## Hf2TaSnS8 (P3m1), Ti substituting for Hf (site 2 of 2), 1 in 8
MS0 results
density of states within about 0.4 eV of the Fermi level: 0.202 states/eV per atom

## spinel CdAl2O4
HSE06+BSE results
refractive index at 589 nm with excitons: 1.895

## TiVN (#129)
SevenNet-0 (machine-learned potential) results
volume: 11.0 Å³ per atom

## Na2LaBiTe4 (#10)
HSE06 hybrid DFT results
computed widest gap near the Fermi level: 1.819 eV
computed gap between filled and empty levels: 1.819 eV

## ordered Ag3In0.5Al0.5(11-20) (#148), 11.5 Å thick
HSE06 hybrid DFT results
computed band gap: 0.00 eV

## CrPt7 (Fm-3m)
DFT-LDA results
remark: doubtful: it includes the strain energy of another functional's geometry
formation energy: -0.08 eV per atom

## Magnéli phase Ti6O11 (#2), Bi incorporated on the Ti sublattice (site 5 of 6), 1 out of 12
DFT (PBEsol) results
remark: doubtful
substitution energy: 5.52 eV

## Sc4CoSb(0 0 1) (#15), 12.6 Å thick
DFT (PBEsol) results
work function: 3.22 eV

## IrNiRu2Cu2 (#12)
DFT (PBEsol) results
density of states within about 0.4 eV of the Fermi level: 1.035 states/eV per atom
energy of mixing from IrNi3Cu2 and IrRu3Cu2 in the P-3m1 structure: 32.98 meV/atom

## MgSc3Ru2 (P4/mmm)
WC results
remark: doubtful
density of states within about 0.2 eV of the Fermi level: 0.640 states/eV per atom

## Co2AuAgSn4 (#10)
r2SCAN+rVV10 results
density of states within about 0.4 eV of the Fermi level: 0.589 states/eV per atom

## Mg4Au3Cu (#166), Pt incorporated on the Au sublattice (14-fold site), 1 out of 12
HSE06 hybrid DFT results
substitution energy: -0.81 eV

## SrCa2ZnN (#47), C incorporated on the N sublattice, 1 out of 6
HSE06 hybrid DFT results
density of states within about 0.4 eV of the Fermi level: 0.559 states/eV per atom

## PdAu4In (#12), neutral Au vacancy defect (next to 7 Au, 3 In and 2 Pd), 36-atom supercell, referenced to the pure elements
HSE06 hybrid DFT results
remark: doubtful: it includes the strain energy of another functional's geometry
formation energy: 0.56 eV

## ordered Cs0.5Rb0.5MgBi (#99), neutral Bi vacancy defect (site 1 of 2), 24-atom supercell, referenced to the pure elements
r2SCAN+D3(BJ)-ATM results
formation energy: 3.45 eV

## YCu3P2(11-20) (#164), 7.9 Å thick
r2SCAN meta-GGA results
density of states within about 0.2 eV of the Fermi level: 0.098 states/eV per atom

## In3N2P (Imm2), (100) surface, 7.4 Å film
r2SCAN meta-GGA results
surface energy: 0.97 J/m²

## ScPt7 (Fm-3m), neutral O interstitial, 32-atom cell, Pt-rich
HSE06 hybrid DFT results
remark: doubtful: it includes the strain energy of another functional's geometry
formation energy: 0.94 eV

## YTiIr2Al(1 0 0) (#119), 6.0 Å thick
SOGGA results
work function: 3.85 eV

## K2TlCl3 (Immm)
MACE-MPA-0 (machine-learned potential) results
volume: 33.8 Å³ per atom

## V6Cr5Al (C2/m)
DFT (PBEsol) results
density of states within about 0.4 eV of the Fermi level: 0.903 states/eV per atom

## YRh2GaSi (#129), Hf incorporated on the Y sublattice, 1 out of 8
vdW-DF3-opt2 results
density of states within about 0.4 eV of the Fermi level: 0.472 states/eV per atom

## ScPdNi4 (#216)
PET-OMat-S (machine-learned potential) results
formation energy: -0.38 eV per atom

## V3Cr3W2 (#5)
TM results
remark: doubtful: it includes the strain energy of another functional's geometry
energy of mixing from V3W and Cr3W in the Immm structure: -58.69 meV/atom